{"compound": "complex of Ga(CH3)2I with Al(CH3)I2 formed when Ga(CH3)3 and AlI3 exchange ligands in the gas phase", "system": "multiplicity: singlet", "method": "ωB97M-V//ωB97X-D3(BJ)", "remark": "not checked against measurements", "298 K enthalpy referenced to the isolated reactants [kJ/mol]": -132.2}
{"compound": "gaseous Si(iBu)F3", "system": "name: trifluoro(isobutyl)silane", "method": "r2SCAN-D4//ωB97X-D3(BJ)", "remark": "not checked against measurements", "vertical IP [eV]": 10.92, "IE_ad [eV]": 9.97}
{"compound": "interstitial N at the NiAl(110)/Ru(0001) coincidence interface", "system": "ground-state site, 1 solute atom / 0.93 nm², 8:15 surface-cell match, in-plane rotation 30°, strain in Ru -0.2% and -2.2%", "method": "DFT (r2SCAN)", "remark": "an idealized interface, with no sites tried inside the Ru", "nearest Ni neighbour distance from the N solute [Å]": 1.87, "nearest Ru neighbour distance from the N solute [Å]": 1.95, "nearest Al neighbour distance from the N solute [Å]": 2.04, "Bader charge of the N solute [e]": -1.48, "site volume of the N solute from Voronoi tessellation [Å3]": 8.2}
{"compound": "an isolated pair of neutral Na and Cs atoms", "system": "lowest electronic state found, classical scattering by the repulsive part of the potential, by centre-of-mass energy", "method": "scalar-relativistic LDA", "remark": "not checked against measurements; the basis may hold a barely bound electron too tightly", "σ_MT(E = 3000 eV) [Å²]": 0.526}
{"compound": "N-vacancy defect near the interface between Si2N2O and Si(001)", "system": "1.7 Å from interface 2 in a-Si2N2O, coordinated by 3 Si", "method": "hybrid DFT (HSE06)", "remark": "one site in one model; this method missed its lab check", "isotropic 29Si hyperfine parameter at the most spin-polarized atom in charge state 0 [MHz]": -970.7}
{"compound": "bare CoSi2(111), ending in a Si-Co-Si trilayer", "system": "surface Si atom (bonded to 3 Co and 3 Si, and to O of the adsorbate; 0.1 Å below the adsorbate-free surface's top heavy atom) beside intact adsorbed H2O, coverage 0.91 per nm²", "method": "r2SCAN on r2SCAN+rVV10 geometries", "Bader effective charge of silicon in the ground state [e]": 0.82, "final-state Bader charge of Si, including the core-hole charge [e]": -0.06}
{"compound": "TiO2 in its rutile form", "system": "(111) film clamped to the lattice of WO2, space group C2/c, the ideal rutile cell's axes a ≤ b, single domain at 0 K and fixed strain", "method": "DFT (PBEsol)", "remark": "the same calculation in r2SCAN+rVV10 missed its lab check; undoped rutile TiO2 comes out much too soft", "mean static dielectric constant ε_0": 105, "static relative permittivity along the film normal": 109, "static dielectric tensor component ε_aa": 81.6, "static permittivity in the b direction": 81.6, "total (ionic + electronic) dielectric constant in the c direction": 151}
{"compound": "monoclinic ZrO2", "space_group": "P21/c", "system": "O–O complex (O_i–O_i), charge +1, spin 1/2, about C1 symmetry, nucleus: Zr with 8 O at 2.10 to 2.28 Å, 2.22 Å from the atom with the most spin", "method": "hybrid DFT (HSE06)", "remark": "the isotropic part is numerically unsure by about 3 MHz; the isotropic part lacks core polarization", "isotropic component of the ⁹¹Zr hyperfine tensor [MHz]": 8.39}
{"compound": "Si–O bond-breaking reaction of the SiO2 model cluster Si(OSiH3)2F-OSiH3 with HO2⁻ (O–O bond retained) in water", "system": "1 M etchant, 3 more waters treated explicitly, associative channel", "method": "ωB97M-V/C-PCM//B3LYP-D4", "remark": "this method missed its lab check", "effective activation Gibbs energy at 25 °C (maximum rise above the lowest preceding minimum, reactants and off-path minima included) [kJ/mol]": 72.7, "log10 k (Eyring, per bond, k in s⁻¹, 25 °C, 1 M etchant)": 0.1}
{"compound": "(110) face of bare tungsten", "system": "ordered monolayer of the phosphonic acid C12H27O3P (R-PO(OH)2 → RPO3* + H2, R = dodecyl), grafting density 4.04 molecules/nm², 2 per simulation cell", "method": "r2SCAN+rVV10 on rev-vdW-DF2 geometries", "remark": "this kind of calculation missed its lab check; such changes were mostly too negative", "work-function modification Δϕ due to the coating [eV]": -1.77}
{"compound": "amorphous AlN network", "system": "reaction Al-N + HF → Al-F + H-N of one molecule with one Al-N bond, at one 1.86 Å bond picked for a low product, with the attacked Al bonded to 4 N, and the leaving N to 4 Al at angles of 94°, 101° and 139° to the bond", "method": "r2SCAN+rVV10", "remark": "this method missed its lab check on reaction energies; a learned potential made the glass; other bonds change too; the search is unsure in glasses with a metal; the molecule falls apart with no barrier; the attacked bond doesn't fully break", "ΔG of reaction at 25 °C, 1 bar per gas [eV]": -2.17, "ΔG of reaction at 400 °C, 1 bar per gas [eV]": -1.55, "ΔG of reaction at 900 °C, 1 bar per gas [eV]": -0.76}
{"compound": "clean C54-TiSi2(001)", "system": "surface Ti atom (bonded to H and 8 Si, and to Si of the adsorbate; level with the adsorbate-free surface's top heavy atom) beside reacted SiH2Cl2 (split into SiH2 (on Si and Ti) and 2 × Cl (on Ti)), adsorption density 0.64 nm⁻²", "method": "r2SCAN ΔSCF on r2SCAN+rVV10 geometries", "remark": "its lab check passed, but had no case like this; the thin slab distorts; the surface is metastable, as it has a lower form; other products may be lower", "Ti 2p3/2 binding energy shift relative to the substrate peak [eV]": 0.48, "Ti 2p3/2 CLS in the initial-state approximation, relative to the substrate peak [eV]": 0.78, "final-state contribution to the Ti 2p3/2 core-level shift relative to the substrate peak [eV]": -0.30}
{"compound": "gas-phase reaction HfCpCl3 + cyclo[OSiH2OSiH2OSiH2OSiH2] → Hf(OSiH2OSiH2OSiH2OSiH2Cl)CpCl2", "system": "second reactant: a molecular model of a siloxane ring of four Si; surface modeled: silica", "method": "transition-state theory with Eckart tunneling on PW6B95-D3(BJ)//ωB97X-D3(BJ)", "remark": "not checked against measurements; part of the path wasn't followed, so the barrier may be higher", "log10(k_∞/cm³ molecule⁻¹ s⁻¹) at 100 °C": -24.9, "log10(k_∞/cm³ molecule⁻¹ s⁻¹) at 200 °C": -23.3, "log10(k_∞/cm³ molecule⁻¹ s⁻¹) at 300 °C": -22.2, "log10(k_∞/cm³ molecule⁻¹ s⁻¹) at 400 °C": -21.4}
{"compound": "α-Al2O3", "space_group": "R-3c", "system": "Fe in an interstitial position, charge -1, spin 1/2, about C1 symmetry, nucleus: O with 3 Al at 1.82 to 1.89 Å and 1 Fe at 1.86 Å, 1.86 Å from the atom with the most spin", "method": "hybrid DFT (HSE06)", "remark": "this charge is never the stable one", "smallest-magnitude principal value of the ¹⁷O hyperfine tensor [MHz]": 19.4, "principal component of A(¹⁷O) with the second-largest magnitude [MHz]": 31.1, "¹⁷O A-tensor eigenvalue of largest magnitude [MHz]": 48.4, "core contribution to the ¹⁷O Fermi contact term [MHz]": -3.31}
{"compound": "gas-phase dissociative electron attachment e⁻ + Nb(NtBu)(OH) → Nb(OH)⁻ + NtBu", "method": "B2GP-PLYP-D3(BJ)//ωB97X-D3(BJ)", "remark": "not checked against measurements; a ground state's spin is unsure", "reaction threshold energy from thermochemistry at 0 K [eV]": 5.04}
{"compound": "H-passivated Si(100)-2×1 with each dimer atom bonded to one H", "system": "reaction Si-H* + SiHCl3 → Si-Cl* + SiH2Cl2, cell footprint 1.18 nm²", "method": "r2SCAN+rVV10", "length of the Si-Cl bond created by the reaction, measured in the product [Å]": 2.08}
{"compound": "the gas-phase dissociative ionization e⁻ + MnCl(CO)2 → MnCl(CO) + CO⁺ + 2 e⁻", "method": "ωB97M-V//ωB97X-D3(BJ)", "remark": "not checked against measurements", "reaction threshold energy from thermochemistry at 0 K [eV]": 14.82}
{"compound": "LiPtGa2", "space_group": "Fm-3m", "method": "r2SCAN + SOC", "remark": "not checked against measurements", "square of the Drude plasma energy, (ħω_p)² [eV²]": 45.8}
{"compound": "isolated Al atom dissolved in a-SiOₓ of composition x = 1.75", "system": "q = +2, E_F = E_g/2 above the VBM, average of the lowest-energy sites of all cells", "method": "DFT (r2SCAN)", "remark": "not checked against measurements; the glass is a bond-switching model", "solution energy with bulk aluminum as the reference state [eV]": 4.20, "solution energy referenced to the isolated Al atom [eV]": 0.61}
{"compound": "RuSi", "space_group": "Pm-3m", "system": "Ni-for-Ru substitution", "method": "r2SCAN + defect scattering theory", "remark": "not checked against measurements", "specific residual resistivity (dilute limit) [μΩ cm per at.%]": 3.08}
{"compound": "amorphous Ga2O3", "system": "O atom (bonded to 3 Ga at 1.86 to 2.00 Å), defect-free, quenched sample 4", "method": "r2SCAN with semicore states", "remark": "such values missed their lab check; a learned potential made the glass", "¹⁷O quadrupole coupling C_Q (eQV_zz/h) [MHz]": 5.20}
{"compound": "otherwise H-terminated 4H-SiC(0001) with bilayer steps", "system": "reaction GeH4(g) → GeH3* + H* (dissociative adsorption; GeH3 goes to the C atom and H to the Si atom) at an atom of a step's edge and a top atom bonded to it (bare C and bare Si), cell cross-section 2.62 nm² parallel to the surface", "method": "transition-state theory on RPBE//r2SCAN+rVV10", "remark": "r2SCAN+rVV10 missed its lab check on barriers", "log10(rate/s⁻¹) per free site from the gas at 1 Torr, 1100 °C": 1.0, "log10(rate/s⁻¹) per free site from the gas at 1 Torr, 1350 °C": 1.3, "log10(rate/s⁻¹) per free site from the gas at 1 Torr, 1600 °C": 1.6}
{"compound": "the gas-phase oxidative addition Rh(C2H4)2(acac) + HCl → RhH(C2H4)2(acac)Cl", "system": "acac: acetylacetonate", "method": "ωB97X-D3(BJ)", "Hirshfeld charge at the Rh center of the product [e]": 0.42}
{"compound": "HfSiO4", "space_group": "I41/amd", "system": "Si antisite on the Hf site, charge +2, spin 1, about C1 symmetry, nucleus: Si with 5 O at 1.70 to 1.91 Å and 1 Si at 2.52 Å, part of the defect, 2.68 Å from the atom with the most spin", "method": "r2SCAN on HSE06 geometries", "remark": "a lower, rearranged state exists", "net spin within the atom's Voronoi cell [electrons]": -0.004}
{"compound": "gaseous Ir(SiH3)(CO)3", "system": "name: tricarbonyl(silyl)iridium", "method": "ωB97X-D3(BJ)", "Hirshfeld partial charge on iridium [e]": -0.07, "total charge of the silyl moiety in the Hirshfeld scheme [e]": -0.09, "minimum Hirshfeld charge on a single CO ligand [e]": 0.03, "most positive carbonyl ligand charge (Hirshfeld) [e]": 0.07}
{"compound": "LiRh2Ge", "space_group": "Fm-3m", "system": "structure optimized with r2SCAN", "method": "PBEsol + Boltzmann transport with a constant mean free path", "remark": "not checked against measurements", "orbital contribution to the transverse MR ratio (3-axis avg., B·λ = 100 T·nm) [%]": 0.31, "orbital contribution to the transverse MR ratio (3-axis avg., B·λ = 1000 T·nm) [%]": 15, "longitudinal orbital magnetoresistance Δρ/ρ at Bℓ = 100 T nm, averaged over three axes [%]": 0.083, "longitudinal orbital magnetoresistance Δρ/ρ at Bℓ = 1000 T nm, averaged over three axes [%]": 2.3}
{"compound": "•Al≡N3 center near the Si3N4 interface with polar Al0.25Ga0.75N surfaces", "system": "0.7 Å into the Al0.25Ga0.75N from interface 1, the metal face, (0001), of Al0.25Ga0.75N against Si3N4, total charge 0, reaction: Al-H + H′2 → Al-H′ + HH′", "method": "HISS", "remark": "one path at one site in one model; not checked against measurements", "initial-state energy relative to the isolated neutral passivated site and gas-phase H2 [eV]": 0.81, "energy of the final state with respect to the neutral passivated site alone and a free H2 molecule [eV]": 0.81}
{"compound": "short-circuited W(110)/Pca2_1-Hf0.5Zr0.5O2(001)/W(110) heterostructure", "system": "8 cation planes thick, ordered alloy, bcc W strained to fit the film, abrupt single-domain model, polarization counted from cubic fluorite, with 1 O removed for each outermost cation at its top interface, at the top electrode", "method": "TASK on r2SCAN+rVV10 geometries", "remark": "the same calculation in r2SCAN+rVV10 missed its lab check; includes any change in the interface's bonding", "n-type Schottky barrier for P away from the electrode relative to P toward it [eV]": 1.23}
{"compound": "wurtzite-structure GaN containing 16.7 at.% magnesium and 16.7 at.% zirconium relative to total cations", "system": "σ = 0, monodomain, single SQS configuration, Ga32Mg8Zr8N48", "method": "DFT (LDA)", "remark": "not checked against measurements", "C11 [GPa]": 282, "C12 [GPa]": 135, "C13 [GPa]": 115, "C33 [GPa]": 241, "C44 [GPa]": 75}
{"compound": "Ga-I", "system": "setting with a shortest and b longest", "method": "PBEsol + Boltzmann transport with electron-phonon scattering", "remark": "the phonons aren't converged", "ρ_ph along the a axis at 295 K [uOhm cm]": 6.74, "phonon-limited electrical resistivity along b at 295 K [uOhm cm]": 43.9, "ρ_c(295 K), phonon-limited [uOhm cm]": 16.0, "electron-phonon resistivity ρ_e-ph at 295 K (inverse of the orientationally averaged conductivity) [uOhm cm]": 12.8, "electron mean free path λ at 295 K, from the ρλ product and the phonon-limited resistivity [nm]": 12.3}
{"compound": "hcp ruthenium (11-20) surface with 3.8 chlorine atoms per square nanometer, deposited at random sites and annealed", "system": "averaged over 2 independent structures, in-plane cell area 80 Å²", "method": "DFT (r2SCAN)", "remark": "not checked against measurements; the samples are probably one ordered structure", "k∥-conserving fraction of electron reflection": 0.67, "interband reflection fraction for electrons": 0.49}
{"compound": "the gas-phase dissociative electron attachment e⁻ + BCl3(NCMe) → BCl2(NCMe) + Cl⁻", "system": "NCMe: acetonitrile", "method": "r2SCAN-D4//ωB97X-D3(BJ)", "remark": "not checked against measurements", "reaction threshold energy from thermochemistry at 0 K [eV]": -0.15}